First-principles data

Compound; System; Functional; Remark; Result
clean Si(001)-2×1; "reaction Si2Cl6(g) → Si2Cl5* + Cl* (dissociative adsorption; the two halves go to the two atoms of one dimer) at whichever two nearby dimer atoms give the lowest path (bare Si and bare Si), 2.36 nm² cell"; rev-vdW-DF2//r2SCAN+rVV10; not checked against measurements; "pre-reaction adsorption energy, negative when bound -0.62 eV; energy of the product relative to the separated reactants -2.46 eV; product energy referenced to the separated reactants, at the energetically preferred site found -2.62 eV"
α-cristobalite SiO2(101) with 4.9 single silanols per nm²; reaction O-H* + BMe3 → O-BMe2* + CH4 (first ligand exchange), 1.63 nm² cell; rev-vdW-DF2//r2SCAN+rVV10; not checked against measurements; "reactant Ead (negative for exothermic adsorption) -0.36 eV; energy of the separated products relative to the separated reactants -1.49 eV; relative energy of the adsorbed product state before desorption (separated reactants = 0) -1.62 eV; desorption energy of the gaseous byproduct 0.13 eV"